Hf3Ru2Pd, (101) film, about 12 Å thick ({310} on the underlying cubic axes), with Os for the outermost Ru; HSE06 hybrid DFT; density of states within about 0.2 eV of the Fermi level 0.468 states/eV per atom